Task: estimate the r2SCAN result for BaAg2F8 [I422].
Answer: electron effective mass m* 9.10 m₀